Computed values

K2PuZrTe4 [P2/m] by r2SCAN+rVV10 => minimum zirconium–tellurium bond distance d_min 2.97 Å, minimum plutonium–tellurium bond distance d_min 3.13 Å, minimum potassium–tellurium bond distance d_min 3.40 Å
VMoCrMn [F-43m] by r²SCAN => imaginary part of the interband dielectric function at 3 eV 31, imaginary part of the interband dielectric function at 5 eV 14
C12H16Cl2CuN4O2 [P-1] by HSE06 => calculated VBM–CBM gap 3.36 eV
Ti3RuPd4 [P4/mmm] by r²SCAN (remark: metallic, and in good metals electrons carry most of the heat) => B/G ratio 3.04, speed of longitudinal sound waves 5.43 km/s, transverse sound velocity 2.60 km/s, vm 2.92 km/s, Debye characteristic temperature 352 K, κL,min 0.97 W/(m·K)
RbPuSe4 [P4/nbm] by r2SCAN+rVV10 => energy separation to the next valence band of the same spin 0.00 eV
MnPdAu [Cm] by r²SCAN => density of states at the Fermi energy 0.31 per eV per atom
Ni3AuC [Pm-3m] by r²SCAN => formation enthalpy 0.11 eV per atom
Ni2Pd [I4/mmm] by r²SCAN => shortest Ni–Ni bond length 2.41 Å, minimum nickel–palladium bond distance d_min 2.62 Å
Mg2MnPd6 [P42/mnm] by r²SCAN => Mn 3d partial density of states at the Fermi level per eV per Mn atom 0.20, Pd 4d partial density of states at the Fermi level per eV per Pd atom 0.23
Fe7Sb10O18Cl8 [P-1] by r2SCAN+U+rVV10 => effective density of states for holes at T = 300 K 7.3e+20 per cm³, energy separation to the next valence band of the same spin 0.05 eV, magnitude of the VBM offset between spin channels 0.31 eV
C8H14CuN4O8 [P21/c] by r2SCAN+rVV10 shifted to the HSE06 gap => lowest photon energy with direct absorption coefficient α_dir ≥ 1 μm⁻¹ 5.48 eV, calculated excess of the optical onset over the energy gap 1.15 eV, lowest photon energy with direct absorption coefficient α_dir ≥ 10 μm⁻¹ 5.81 eV, α at 589 nm (direct transitions only) 0.00 per μm, photovoltaic efficiency limit of a 0.5 μm film from direct optical transitions 0.0 %
RaSrO2 [R-3m] by r2SCAN with spin–orbit coupling => spin-orbit split-off energy 0.43 eV, SOC-induced valence-band spin splitting 0.00 meV, spin-splitting coefficient αVB 0.00 eV Å, conduction-band spin splitting 0.00 meV, spin-splitting coefficient α for conduction electrons 0.00 eV Å